Computed values

r²SCAN+rVV10 gives ClF (space group P2<sub>1</sub>/c) an EFG V<sub>zz</sub> (Cl) of 66.1 ×10²¹ V/m², a Cl-site field-gradient asymmetry parameter of 0.21, a size of the Cl NMR quadrupolar coupling C<sub>Q</sub> of 131 MHz, a highest zero-field quadrupole resonance frequency of the Cl nuclei of 65.8 MHz, an EFG V<sub>zz</sub> (F) of 39.0 ×10²¹ V/m² and a F-site field-gradient asymmetry parameter of 0.03.
r2SCAN gives CmAg<sub>5</sub> (space group F-43m) a principal EFG component V<sub>zz</sub> at the Cm nucleus of 0.00 ×10²¹ V/m².
r2SCAN predicts that Sc<sub>4</sub>NiAu<sub>3</sub> (space group P4/mmm) has an EFG V<sub>zz</sub> (Ni) of 0.53 ×10²¹ V/m², a Ni-site field-gradient asymmetry parameter of 0.00, a size of the Ni NMR quadrupolar coupling C<sub>Q</sub> of 2.07 MHz and a highest zero-field quadrupole resonance frequency of the Ni nuclei of 1.03 MHz.
r²SCAN+rVV10 gives Ba6In2OF (space group Fm-3m) an EFG V<sub>zz</sub> (F) of 0.00 ×10²¹ V/m².
r2SCAN gives Y7SbS5 (space group Cmcm) an EFG V<sub>zz</sub> (Sb) of -14.1 ×10²¹ V/m², a Sb-site field-gradient asymmetry parameter of 0.66, a size of the Sb NMR quadrupolar coupling C<sub>Q</sub> of 185 MHz and a highest zero-field quadrupole resonance frequency of the Sb nuclei of 51.9 MHz.
r2SCAN predicts that BiIn2WO8 (space group Cmmm) has an EFG V<sub>zz</sub> (Bi) of -43.0 ×10²¹ V/m², a Bi-site field-gradient asymmetry parameter of 0.41, a size of the Bi NMR quadrupolar coupling C<sub>Q</sub> of 439 MHz, a highest zero-field quadrupole resonance frequency of the Bi nuclei of 72.1 MHz, an EFG V<sub>zz</sub> (In) of -7.26 ×10²¹ V/m² and an In-site field-gradient asymmetry parameter of 0.31.
r²SCAN+rVV10 gives C<sub>7</sub>H<sub>4</sub>Cl<sub>2</sub>O (space group P2<sub>1</sub>/c) an EFG V<sub>zz</sub> (O) of -18.5 ×10²¹ V/m², an O-site field-gradient asymmetry parameter of 0.37, a size of the O NMR quadrupolar coupling C<sub>Q</sub> of 11.4 MHz and a highest zero-field quadrupole resonance frequency of the O nuclei of 3.35 MHz.
r²SCAN+rVV10 gives V2O4(SO4) (space group Pnma) an EFG V<sub>zz</sub> (V) of 4.25 ×10²¹ V/m², a V-site field-gradient asymmetry parameter of 0.11, a size of the V NMR quadrupolar coupling C<sub>Q</sub> of 5.35 MHz, a highest zero-field quadrupole resonance frequency of the V nuclei of 1.14 MHz, an EFG V<sub>zz</sub> (S) of -8.05 ×10²¹ V/m² and a S-site field-gradient asymmetry parameter of 0.33.
r2SCAN predicts that Na<sub>3</sub>VO<sub>3</sub>S (space group R3c) has an EFG V<sub>zz</sub> (S) of 4.50 ×10²¹ V/m², a S-site field-gradient asymmetry parameter of 0.00, a size of the S NMR quadrupolar coupling C<sub>Q</sub> of 7.55 MHz and a highest zero-field quadrupole resonance frequency of the S nuclei of 3.78 MHz.
r2SCAN predicts that KSc(SO<sub>4</sub>)<sub>2</sub> (space group P-3m1) has an EFG V<sub>zz</sub> (K) of 0.116 ×10²¹ V/m², a K-site field-gradient asymmetry parameter of 0.00, a size of the K NMR quadrupolar coupling C<sub>Q</sub> of 0.169 MHz, a highest zero-field quadrupole resonance frequency of the K nuclei of 0.084 MHz, an EFG V<sub>zz</sub> (Sc) of -0.035 ×10²¹ V/m² and a Sc-site field-gradient asymmetry parameter of 0.00.
r2SCAN predicts that Ca<sub>2</sub>ZnRhO<sub>6</sub> (space group P2<sub>1</sub>/c) has an EFG V<sub>zz</sub> (Ca) of -2.10 ×10²¹ V/m², a Ca-site field-gradient asymmetry parameter of 0.25, a size of the Ca NMR quadrupolar coupling C<sub>Q</sub> of 2.07 MHz, a highest zero-field quadrupole resonance frequency of the Ca nuclei of 0.442 MHz, an EFG V<sub>zz</sub> (Zn) of -1.65 ×10²¹ V/m² and a Zn-site field-gradient asymmetry parameter of 0.33.
r2SCAN predicts that FeSeS (space group P2<sub>1</sub>3) has an EFG V<sub>zz</sub> (Fe) of -3.75 ×10²¹ V/m², a Fe-site field-gradient asymmetry parameter of 0.00, an EFG V<sub>zz</sub> (Se) of 36.2 ×10²¹ V/m², a Se-site field-gradient asymmetry parameter of 0.00, an EFG V<sub>zz</sub> (S) of 14.1 ×10²¹ V/m² and a S-site field-gradient asymmetry parameter of 0.00.
r²SCAN+rVV10 predicts that Ra<sub>2</sub>CuO<sub>2</sub>Br (space group R-3m) has an EFG V<sub>zz</sub> (O) of 5.88 ×10²¹ V/m², an O-site field-gradient asymmetry parameter of 0.00, a size of the O NMR quadrupolar coupling C<sub>Q</sub> of 3.64 MHz, a highest zero-field quadrupole resonance frequency of the O nuclei of 1.09 MHz, an EFG V<sub>zz</sub> (Br) of 1.53 ×10²¹ V/m² and a Br-site field-gradient asymmetry parameter of 0.00.
r²SCAN+rVV10 predicts that AlSe (space group P6<sub>3</sub>/mmc) has an EFG V<sub>zz</sub> (Al) of -3.46 ×10²¹ V/m², an Al-site field-gradient asymmetry parameter of 0.00, a size of the Al NMR quadrupolar coupling C<sub>Q</sub> of 12.3 MHz, a highest zero-field quadrupole resonance frequency of the Al nuclei of 3.68 MHz, an EFG V<sub>zz</sub> (Se) of -7.66 ×10²¹ V/m² and a Se-site field-gradient asymmetry parameter of 0.00.
r²SCAN+rVV10 gives Rb<sub>2</sub>Pu<sub>2</sub>TiS<sub>6</sub> (space group C2/m) an EFG V<sub>zz</sub> (Rb) of -6.01 ×10²¹ V/m², a Rb-site field-gradient asymmetry parameter of 0.20, a size of the Rb NMR quadrupolar coupling C<sub>Q</sub> of 19.4 MHz, a highest zero-field quadrupole resonance frequency of the Rb nuclei of 9.76 MHz, an EFG V<sub>zz</sub> (Ti) of 0.96 ×10²¹ V/m² and a Ti-site field-gradient asymmetry parameter of 0.69.
r2SCAN gives LaNiRhGaSn (space group P4/nmm) an EFG V<sub>zz</sub> (Ga) of 4.25 ×10²¹ V/m², a Ga-site field-gradient asymmetry parameter of 0.00, a size of the Ga NMR quadrupolar coupling C<sub>Q</sub> of 17.6 MHz, a highest zero-field quadrupole resonance frequency of the Ga nuclei of 8.78 MHz, an EFG V<sub>zz</sub> (Sn) of 1.39 ×10²¹ V/m² and a Sn-site field-gradient asymmetry parameter of 0.00.